SCAN predicts that cubic GeTiO3 has a lowest optical phonon frequency at Γ (imaginary shown as negative) of -239.1 1/cm.